YScGa6 (space group P4/mmm, #123) by HSE12s -> theoretical band gap 0.00 eV
CoPt7 (space group Fm-3m, #225), (001)-plane biaxial strain: +1% by HSE06 -> theoretical band gap 0.00 eV